Calculated properties

At the HSE06 level, Rh on Zr's site in ZrO2 (Pca21) (with the pure elements as reservoirs) (remark: a hybrid suits this metal reservoir poorly; not checked against measurements) shows a defect formation energy of the -2 charge state for EF at the valence band edge of 15.24 eV and a defect formation energy of the -3 charge state for EF at the valence band edge of 19.24 eV. At the r2SCAN on r2SCAN+rVV10 geometries level, an N atom (in F5H5HfN3W; bonded to W and Hf; accepting an H bond from N) of the adsorbed product of the step Hf-N-H* + WF6 → Hf-N-WF5* + HF (earlier: HfCl4 binds at N-H and loses Cl as HCl, then NH3 replaces the grafted group's Cl with NH2, releasing HCl (three times)) on β-Si3N4(0001) (6.0 NH2/nm², 6.0 NH/nm²) (surface concentration Γ = 0.67 nm⁻²) (remark: the product may have lower forms) shows a Bader charge on N in the ground state of -1.21 e, a Bader charge of N with the core hole (hole charge included) of -1.03 e and a ΔN_Bader of the adsorbate (core-hole state minus ground state, overestimates charge transfer) of 0.18. At the r²SCAN level, S at the Ir(111)/α-Al2O3(0001) coincidence interface with Al-terminated α-Al2O3 (1 solute per 0.77 nm², 3:1 surface unit cell match, twist angle 30°, Al2O3 strain -1.1% and -1.1%) (remark: not checked against measurements; an idealized interface, with no sites tried inside the Al2O3; the cell's two interfaces act on each other across the thin layer) shows a free-surface segregation energy of a solute from a substitutional site in bulk Ir to the Ir fracture surface (negative if bound) of -5.02 eV. At the r2SCAN+rVV10 level, the reaction P(SiH3)3(g) + Cl* → P(SiH3)2* + SiH3Cl(g) (exchange with a surface group; the two bonds swap partners) at a surface Ge atom on Cl-terminated Ge(110) (1.36 nm² supercell) (remark: not checked against measurements; includes the strain of a crowded layer) shows a barrier height referenced to the adsorbed state of 2.35 eV, an apparent barrier referenced to separated reactants of 1.96 eV and a reverse barrier height with respect to the products in their adsorbed state of 0.17 eV. At the r2SCAN ΔSCF level, the complex formed by a phosphorus-for-silicon substitution and the oxygen interstitial (P_Si–O_i) in 4H-carborundum (P63mc, No. 186) (4H polytype, charge -1, on the Si site with 4 C at 1.88 to 1.89 Å, atom: O with 1 P at 1.77 Å, 3 Si at 1.78 to 1.80 Å and 5 C at 2.27 to 2.32 Å, part of the defect) (remark: such values missed their lab check) shows an O 1s BE shift referenced to the oxygen-on-carbon defect with charge +2 of -3.95 eV, an O 1s BE shift due to initial-state effects, relative to the O-on-C defect at q = +2 of -4.68 eV and a final-state contribution to the O 1s core-level shift relative to O on the C site in charge state +2 of 0.73 eV. At the r²SCAN level, Ge-substituted InGaZnO4 (R3m, 11.1% of the Ga sublattice, 1.4×10²¹ cm⁻³) (ordered uncharged dopants in a crystal with separate gallium and zinc layers, r2SCAN-optimized lattice of the undoped material, spin-orbit effects ignored) (remark: the same calculation in HSE06 missed its lab check) shows a calculated change in Eg on adding as many electrons to the undoped host in jellium of -0.002 eV, an upward shift of the absorption onset energy (pristine host, same electron density, uniform neutralising background) of 1.355 eV, a Drude effective mass of the pure host with as many conduction electrons on a homogeneous positive background of 0.465 m_0 and an unscreened plasma energy ħω_p of the undoped host at the same electron density in jellium of 2.01 eV. At the BEEF-vdW on rev-vdW-DF2 geometries level, an ordered monolayer of the phosphonic acid C12H27O3P (R-PO(OH)2 → RPO3H* + ½ H2, R = dodecyl) on bare Co(0001) (4.76 molecules per nm², 1 per cell) (remark: this kind of calculation missed its lab check; such changes were mostly too negative) shows an overlayer-induced change in work function ΔW of -1.41 eV. At the HSE06 level, a tantalum-for-aluminum substitution (TaAl) in B3 aluminium arsenide (remark: spin-orbit coupling matters here, and is left out; less sure for a partly filled d or f shell) shows a (2+/+) thermodynamic transition level above the valence band edge of 0.44 eV, a (2+/+) thermodynamic transition level below the conduction band edge of 1.65 eV, a (+/0) thermodynamic transition level above the valence band edge of 1.02 eV and a (+/0) thermodynamic transition level below the conduction band edge of 1.07 eV. According to r2SCAN + transition-state theory, V_O in a-InGaZnO4 (cooling rate 270 K/ps) (number of atoms: 168, sample index: 2) (remark: a learned potential made the glass; not checked against measurements; corrected for the glass's own relaxation) has a log10 of the effective defect diffusivity in cm²/s at 100 °C, Fermi level at the conduction band minimum, including trapping at charge 0 of -18.9, a log10 of the effective defect diffusivity in cm²/s at 200 °C, Fermi level at the conduction band minimum, including trapping at charge 0 of -15.1, a log10 of the effective defect diffusivity in cm²/s at 300 °C, Fermi level at the conduction band minimum, including trapping at charge 0 of -12.5 and a log10 of the effective defect diffusivity in cm²/s at 400 °C, Fermi level at the conduction band minimum, including trapping at charge 0 of -10.7. According to rev-vdW-DF2//r2SCAN+rVV10, the reaction HCl(g) → HCl(surface, split or whole) on initially bare anatase TiO2(101), after adsorbing 3.4 HCl per nm² (1.16 nm² cell) (remark: not checked against measurements) has a mean differential reaction energy over the range from zero to this coverage of -1.02 eV and an average ΔE of reaction over the coverage range from 2.6 per nm² to the present coverage of -1.07 eV. According to r²SCAN, tetragonal (P42/nmc) HfO2:Ca with Ca at a cation-site fraction of 6.25% and compensating V_O at an O-site fraction of 3.12% (coherent with the (001) plane of the polar phase at -2% biaxial strain, in its own most stable orientation, one SQS supercell (Hf30Ca2O62)) (remark: not checked against measurements; the tetragonal cell is distorted, and is tetragonal only on average) has an average ion-clamped dielectric constant ε∞ of 4.62. At the LC-ωPBE level, a Si dangling bond (backed by three Si, a centre of the Pb family) near the interface of SiO2 on Si0.75Ge0.25(110) coherently strained to Si (0.9 Å into the Si0.75Ge0.25 from interface 1, total charge 0, reaction: Si• + HCl → Si-Cl + H) (remark: one path at one site in one model; the released atom ends up bonded, not free; not checked against measurements) shows a forward reaction barrier of 0.38 eV. At the PBEsol ΔSCF on r2SCAN+rVV10 geometries level, a surface Mo atom (bonded to 10 Mo, and to 2 C of the adsorbate; level with the adsorbate-free surface's top heavy atom; one of 2 alike) beside intact adsorbed 3-hexyne on adsorbate-free Mo (110) facet (surface concentration Γ = 0.89 nm⁻²) (remark: its lab check passed, but had no case like this) shows a Mo 3d5/2 core-level binding energy (CLBE, Fermi-level reference, aligned to one measured peak) of 227.84 eV and a Mo 3d5/2 binding energy shift relative to the substrate peak of -0.06 eV. At the ωB97M-V//ωB97X-D3(BJ) level, gaseous AlPhCl⁻ (anion of: chloro(phenyl)aluminium) shows a GS spin multiplicity of 1. At the rev-vdW-DF2//r2SCAN+rVV10 level, the reaction Hf(NMe2)4 → C8H23HfN4* + H* (by C-H scission; Hf(NMe2)4 = tetrakis(dimethylamido)hafnium) at a full inhibitor layer of benzotriazole (bound by benzotriazole → C6H5N3*; 1.9 per nm²) on bare (0001) face of ruthenium (surface cell area 1.57 nm²) (remark: not checked against measurements) shows a transition-state energy referenced to the reactants at infinite separation of -0.31 eV, a surface reaction barrier starting from the adsorbed state of 0.67 eV, an inhibitor-induced shift in transition-state energy (inhibited minus uninhibited surface, each at its best site) of 2.53 eV and a reaction energy with the products still adsorbed, referenced to the separated reactants of -0.85 eV. At the CCSD(T)//ωB97X-D3(BJ) level, the gas-phase dissociative electron attachment e⁻ + PHCl2 → PHCl + Cl⁻ (remark: not checked against measurements) shows a thermochemical threshold at 0 K of -0.25 eV.